DFT results

[r²SCAN] trigonal Zn2SeTe (P3m1), Sb(Te) (site 3 of 4), 1 out of 12: substitution energy = 1.5 eV
[HSE12s] YRhGa (Pnma), neutral Ga vacancy, 24-atom cell: density of states within about 0.4 eV of the Fermi level = 0.500 states/eV per atom
[r2SCAN+rVV10] MoS2Cl3 (P21/c), neutral Mo-on-Cl antisite (site 3 of 3), 24-atom cell (remark: doubtful): net spin moment of the cell = 0.333 μB, largest spin moment on one atom = 0.958 μB
[r²SCAN] monoclinic WPO5 (C2/c), Cl(O) (site 2 of 3), 1 out of 20: substitution energy = 3.7 eV
[HSE06] H2V2O5 (C2/m), (100) surface, 11.9 Å film (remark: doubtful): electron affinity = 6.2 eV
[PET-OMat-S (machine-learned potential)] monoclinic MnAuO3 (P2_1/m) (remark: not the ground state): lowest optical phonon at the zone centre (negative if imaginary) = 105.9 cm⁻¹
[r2SCAN+D3(BJ)] SrNbIr (P4/nmm), (100) surface, 4.5 Å film: density of states within about 0.2 eV of the Fermi level = 1.268 states/eV per atom
[LAK] cubic TiRuAl2 (F-43m), neutral Ti(Ru), pure-element reservoirs, 32-atom supercell (remark: doubtful: it includes the strain energy of another functional's geometry): defect formation energy = 2.7 eV